Calculations on a Si dangling bond (backed by two Si and one O) near the interface of HfO2/SiO2 on Si(001) (0.5 Å into the Si from interface 4, the lower (001) face of Si against SiO2, total charge 0, reaction: Si-H + H2S → Si-SH + H2) with r²SCAN+rVV10 (remark: one path at one site in one model; the products have a lower arrangement; not checked against measurements) yield an EFS relative to isolated neutral passivated site + H2S(g) of -0.33 eV.